When a (101̄0)-oriented surface of scandium rhodium gallium silicide Sc₃RhGa₃Si₂ in P6̄2m (thickness t = 11.3 Å) is calculated with GGA-PBEsol, the density of states within about 0.2 eV of the Fermi level is 0.422 states/eV per atom.